Re_3 supported on β-Si₃N₄ (10-10) with 4.5 NH₂ per nm² and 4.5 NH per nm² (minimum-energy surface-parallel geometry) was studied in r²SCAN+rVV10 (remark: may include a change of the surface itself; the flat form isn't level), where its min. d(Re–Re), intracluster equals 2.18 Å, its nearest-neighbour distance to surface N equals 2.24 Å, its net Bader charge of the cluster equals 0.00 e, its net spin magnetisation of the cluster by Hirshfeld partitioning equals 2.7 μB and its cluster/support interaction energy with the isolated cluster kept at its adsorbed geometry (positive for attraction) equals 3.88 eV.